First-principles data

* BeO4Y2 in Pnma, #62: r²SCAN, of the electrons alone, at long wavelengths linear birefringence 0.033, refractive index 1.875